| Crystal | Symmetry | Method | Result |
|---|---|---|---|
| RbB₂F₇ | Pc, No. 7 | r²SCAN+rVV10 | lowest optical phonon frequency ω_opt(Γ) 33 1/cm; highest zone-centre vibrational frequency including the LO shift 1326 1/cm |
| BeLiF₃ | Fmmm, No. 69 | r²SCAN+rVV10 | lowest optical phonon frequency ω_opt(Γ) 78 1/cm; highest zone-centre vibrational frequency including the LO shift 1022 1/cm |
| Ra₂AgLiF₆ | Fm-3m, No. 225 | r²SCAN+rVV10 | lowest optical phonon frequency ω_opt(Γ) -100 1/cm; highest zone-centre vibrational frequency including the LO shift 510 1/cm |
| RbLuHgSe3 | Cmcm | r²SCAN+rVV10 | lowest optical phonon frequency ω_opt(Γ) 33 1/cm; highest zone-centre vibrational frequency including the LO shift 212 1/cm |
| CuYS₂ | Pnma, No. 62 | r²SCAN+rVV10 | lowest optical phonon frequency ω_opt(Γ) 37 1/cm; highest zone-centre vibrational frequency including the LO shift 381 1/cm |
| rock-salt PbS | - | r²SCAN+rVV10 | lowest optical phonon frequency ω_opt(Γ) 61 1/cm; highest zone-centre vibrational frequency including the LO shift 225 1/cm; average polar-mode frequency ⟨ω⟩ 61 1/cm |
| Cd2ZnTeO6 | P21/c | r²SCAN+rVV10 | lowest optical phonon frequency ω_opt(Γ) 76 1/cm; highest zone-centre vibrational frequency including the LO shift 716 1/cm |
| Zn2Br7Cl | C2/c | r²SCAN+rVV10 | lowest optical phonon frequency ω_opt(Γ) 4 1/cm; highest zone-centre vibrational frequency including the LO shift 311 1/cm |